crystal & space group & system & theory & tensile surface stress averaged over directions [N/m] \\
\hline
FeC6H2O4N2·2H2O & P-1 & (110) surface plane, top layer O, then 2 H & r²SCAN+rVV10 & 0.0 \\